Computed values

PBEsol gives Re migration by the vacancy mechanism in Pt in Fm-3m (path: the lowest for long-range travel, on Pt's site, paired with a vacancy of Pt) (remark: a rival form or path lies close; this method missed its lab check) a migration energy Em at ΔV/V0 = -1.5% (hydrostatic) of 3.031 eV, a migration energy Em at ΔV/V0 = +1.5% (hydrostatic) of 2.820 eV, an activation energy for migration in the most favorable orientation, (111) biaxial strain of -2% of 2.856 eV, an activation energy for migration in the most favorable orientation, (111) biaxial strain of +2% of 2.663 eV, a lowest migration barrier over all orientations with uniaxial stress along [100] giving -1% strain of 2.882 eV and a lowest migration barrier over all orientations with uniaxial stress along [100] giving +1% strain of 2.800 eV.
r²SCAN predicts that F migration by the interstitial mechanism in zinc-blende GaSb in F-43m (path: the lowest for long-range travel, charge -1) (remark: not checked against measurements) has a migration energy Em at ΔV/V0 = -1.5% (hydrostatic) of 0.677 eV, a migration energy Em at ΔV/V0 = +1.5% (hydrostatic) of 0.668 eV, an activation energy for migration in the most favorable orientation, (001) biaxial strain of -2% of 0.650 eV, a lowest migration barrier over all orientations with uniaxial stress along [110] giving -1% strain of 0.655 eV and a lowest migration barrier over all orientations with uniaxial stress along [110] giving +1% strain of 0.620 eV.
r²SCAN gives Sn hopping between interstitial positions in cubic AlAs (path: the lowest for long-range travel, charge +2) (remark: a rival form or path lies close; not checked against measurements) a migration energy Em at ΔV/V0 = -1.5% (hydrostatic) of 0.951 eV, a migration energy Em at ΔV/V0 = +1.5% (hydrostatic) of 0.950 eV, an activation energy for migration in the most favorable orientation, (001) biaxial strain of -2% of 0.841 eV, an activation energy for migration in the most favorable orientation, (001) biaxial strain of +2% of 0.892 eV, a lowest migration barrier over all orientations with uniaxial stress along [110] giving -1% strain of 0.906 eV and a lowest migration barrier over all orientations with uniaxial stress along [110] giving +1% strain of 0.884 eV.
r²SCAN predicts that Hf migration by the interstitial mechanism in ZrSiO4 in I41/amd (path: the lowest for long-range travel along one line, charge +4) (remark: a rival form or path lies close; not checked against measurements) has a migration energy Em at ΔV/V0 = -1.5% (hydrostatic) of 1.098 eV, a migration energy Em at ΔV/V0 = +1.5% (hydrostatic) of 0.988 eV, a hopping barrier for (001) biaxial strain of -2% of 1.644 eV, a lowest migration barrier over all orientations with uniaxial stress along [100] giving -1% strain of 1.236 eV and a lowest migration barrier over all orientations with uniaxial stress along [100] giving +1% strain of 0.933 eV.
r²SCAN predicts that He hopping between interstitial positions in C-type Sc₂O₃ (path: the lowest for long-range travel, charge 0) (remark: not checked against measurements) has a migration energy Em at ΔV/V0 = -1.5% (hydrostatic) of 1.148 eV, a migration energy Em at ΔV/V0 = +1.5% (hydrostatic) of 1.071 eV, an activation energy for migration in the most favorable orientation, (001) biaxial strain of -2% of 1.078 eV, an activation energy for migration in the most favorable orientation, (001) biaxial strain of +2% of 0.988 eV, a lowest migration barrier over all orientations with uniaxial stress along [110] giving -1% strain of 1.100 eV and a lowest migration barrier over all orientations with uniaxial stress along [110] giving +1% strain of 1.067 eV.
r²SCAN predicts that Ni hopping between interstitial positions in zinc-blende ZnS (path: the lowest for long-range travel, charge 0) (remark: not checked against measurements) has a migration energy Em at ΔV/V0 = -1.5% (hydrostatic) of 0.702 eV, a migration energy Em at ΔV/V0 = +1.5% (hydrostatic) of 0.695 eV, an activation energy for migration in the most favorable orientation, (001) biaxial strain of -2% of 0.693 eV, an activation energy for migration in the most favorable orientation, (001) biaxial strain of +2% of 0.680 eV, a lowest migration barrier over all orientations with uniaxial stress along [110] giving -1% strain of 0.685 eV and a lowest migration barrier over all orientations with uniaxial stress along [110] giving +1% strain of 0.686 eV.
r²SCAN predicts that W hopping between interstitial positions in sinoite (Si₂N₂O) (path: the lowest for long-range travel along one line, charge +2) (remark: a change of spin could lower the barrier; a rival form or path lies close; the supercell may bias an open shell's anisotropy; a doubtful electronic state; not checked against measurements) has a migration energy Em at ΔV/V0 = -1.5% (hydrostatic) of 1.032 eV, a migration energy Em at ΔV/V0 = +1.5% (hydrostatic) of 0.925 eV, a hopping barrier for (001) biaxial strain of +2% of 0.804 eV, an Em under [100] uniaxial stress at -1% strain of 0.989 eV and an Em under [100] uniaxial stress at +1% strain of 0.960 eV.
r²SCAN predicts that Cl hopping between interstitial positions in α-quartz GeO₂ in P3₁21 (path: the lowest for long-range travel along one line, charge -1) (remark: a rival form or path lies close; not checked against measurements) has a migration energy Em at ΔV/V0 = -1.5% (hydrostatic) of 0.153 eV, a migration energy Em at ΔV/V0 = +1.5% (hydrostatic) of 0.142 eV, a hopping barrier for (001) biaxial strain of -2% of 0.161 eV, a hopping barrier for (001) biaxial strain of +2% of 0.139 eV, a lowest migration barrier over all orientations with uniaxial stress along [100] giving -1% strain of 0.135 eV and a lowest migration barrier over all orientations with uniaxial stress along [100] giving +1% strain of 0.129 eV.
r²SCAN predicts that Ga migration by the interstitial mechanism in rhombohedral LaAlO3 in R-3c (path: the lowest for long-range travel along one line, charge +3) (remark: rough, as the host's stress is far from linear; a rival form or path lies close; not checked against measurements) has a migration energy Em at ΔV/V0 = -1.5% (hydrostatic) of 0.788 eV, a migration energy Em at ΔV/V0 = +1.5% (hydrostatic) of 0.572 eV and a hopping barrier for (001) biaxial strain of +2% of 0.202 eV.
r²SCAN gives Au hopping between interstitial positions in hexagonal La₂O₃ in P3̄m1 (path: the lowest for long-range travel within one plane, charge +1) (remark: a rival form or path lies close; not checked against measurements) a migration energy Em at ΔV/V0 = -1.5% (hydrostatic) of 0.361 eV, a migration energy Em at ΔV/V0 = +1.5% (hydrostatic) of 0.486 eV, a hopping barrier for (001) biaxial strain of -2% of 0.394 eV, a hopping barrier for (001) biaxial strain of +2% of 0.466 eV, a lowest migration barrier over all orientations with uniaxial stress along [100] giving -1% strain of 0.510 eV and a lowest migration barrier over all orientations with uniaxial stress along [100] giving +1% strain of 0.473 eV.
r²SCAN gives Hf migration by the interstitial mechanism in theta-Al2O3 in C2/m (path: the lowest for long-range travel along one line, charge +2) (remark: depends on the cell's size; a rival form or path lies close; not checked against measurements) a migration energy Em at ΔV/V0 = -1.5% (hydrostatic) of 2.569 eV, a migration energy Em at ΔV/V0 = +1.5% (hydrostatic) of 2.817 eV, a hopping barrier for (001) biaxial strain of -2% of 2.841 eV, a hopping barrier for (001) biaxial strain of +2% of 2.633 eV, an Em under [100] uniaxial stress at -1% strain of 2.800 eV and an Em under [100] uniaxial stress at +1% strain of 2.586 eV.